1. trigonal O$_{2}$RaZn (#152): TASK calculated TASK band gap indirectness (E$_{dir}$ − E$_{g}$) 0.04 eV
2. monoclinic Al$_{2}$O$_{4}$Sr: TASK calculated TASK band gap indirectness (E$_{dir}$ − E$_{g}$) 0.08 eV
3. monoclinic Al$_{2}$P$_{4}$Sr$_{3}$ (#15): TASK calculated TASK band gap indirectness (E$_{dir}$ − E$_{g}$) 0.00 eV
4. CaC2-type BaO$_{2}$: TASK calculated TASK band gap indirectness (E$_{dir}$ − E$_{g}$) 0.00 eV